Formula, Case, Functional, Remark, Energy of the transition state relative to the gas-phase reactant [eV]
the reaction HCOOH* → HCOO* + H* on Rh(211) precovered with 1.7 (Cp) per nm², 1.78 nm² cell, rev-vdW-DF2, this method missed its lab check on clean surfaces' barriers; the search may have missed a lower arrangement of the layer; any barrier to entering the layer is left out, -0.71
reaction Ru(CH2CHCHCH2)(PhEt)* → Ru(PhEt)* + CH2CHCHCH2* on Ru(10-15) precovered with 5.9 NH per nm², "1.69 nm² cell, PhEt: ethylbenzene", RPBE//rev-vdW-DF2, "the layer rearranges into a higher form than its reference, and a lower one may exist; the search may have missed a lower arrangement of the layer", 0.62